Hg2 Se4 Si1 in I-42m (carriers: holes, per-atom: 0.1) was studied in DFT-PBEsol, where its superconducting transition temperature at a doping of 0.1 holes per atom equals 6.2 K, its anisotropic T$_c$ at a doping of 0.1 holes per atom equals 6.8 K, its electron-phonon coupling constant λ at a doping of 0.1 holes per atom equals 1.24 and its logarithmic average phonon frequency ω$_{log}$ at 0.1 holes per atom equals 5.7 meV. Within DFT-PBEsol, Na1 Nb1 Te2 in P6$_3$/mmc (carriers: holes, per-atom: 0.1) is found to have a superconducting transition temperature at a doping of 0.1 holes per atom of 0.7 K, an anisotropic T$_c$ at a doping of 0.1 holes per atom of 1.3 K, an electron-phonon coupling constant λ at a doping of 0.1 holes per atom of 0.42 and a logarithmic average phonon frequency ω$_{log}$ at 0.1 holes per atom of 11.6 meV.